Calculated properties

The band of the antisymmetric C-H stretch of CH3 bonded to Ge (2 modes per cell) at the reacting site after the step SiH3CH3(g) → SiH3* + CH3* (at neighbouring atoms of two dimers in one row (bare Ge and bare Ge)) on Si(001)-(2×1):H surface (termination intact outside the sites involved) (2.4 nm² cell) was studied in r2SCAN+rVV10 (remark: the product may have lower forms), where its harmonic wavenumber (intensity-weighted mean) equals 3129 cm-1, its anharmonic wavenumber (Morse estimate) equals 3002 cm-1 and its harmonic wavenumber with D in place of H equals 2318 cm-1.
Within r2SCAN+rVV10, a gain peak (mostly the bend of OH bonded to Si) in the infrared difference spectrum (after less before, reacting groups only, field normal to the surface, 20 cm-1 line width) of the step O-H* + SiMe2(NMe2)2 → O-SiMe(NMe2)2* + CH4 on α-cristobalite SiO2(101) surface with 4.9 single silanol groups per nm² (1.6 nm² cell) (remark: such values missed their lab check in r2SCAN+rVV10; the product may have lower forms) is found to have a harmonic wavenumber of 1229 cm-1.
The band of the Hf-O stretch of OH bonded to Hf (mixed with the torsion of OH bonded to Hf; one mode per cell) at the reacting site before the step OH* + CF3COOH → O2CCF3* + H2O on hydroxylated m-HfO2(-111) (2.3 terminal OH and 2.3 μ-OH per nm²) (1.3 nm² cell) was studied in GGA-PBEsol (remark: such values missed their lab check in r2SCAN+rVV10), where its harmonic wavenumber equals 508 cm-1.